{"formula": "InS", "sg": "P6_3/mmc", "case": "isolated sheet, 3-layer", "xc": "HSE06@PBE", "E_vac − E_CBM [eV]": 4.59}